{"formula": "Ge2Si", "sg": "Imma, No. 74", "case": "(100) surface plane, H-terminated 5.9 Å slab", "xc": "revPBE", "EA [eV]": 3.02}
{"formula": "InN", "case": "(110) slab, ~11 Å thick, outermost In replaced by Sc", "xc": "PBE", "EA [eV]": 2.84}
{"formula": "InAl2P2As", "sg": "Imm2, No. 44", "case": "(100) surface plane, 6.0 Å thick film", "xc": "PBEsol", "EA [eV]": 4.97}
{"formula": "rock-salt PbSe", "sg": "Fm-3m", "case": "(110) surface, 13.1 Å film", "xc": "HSE06@PBE", "EA [eV]": 3.64, "measured": "PbSe (Fm-3m): electron affinity 4.2 eV"}